Computed values

According to r2SCAN+U, MgFeCl4 (Fdd2) has a formation energy from the elements of -1.7 eV atom⁻¹.